Simulation summary

| crystal | space group | functional | calculated band gap [eV] |
|---|---|---|---|
| LiBeSb | P63mc, No. 186 | GW (G₀W₀@PBE) | 1.22 |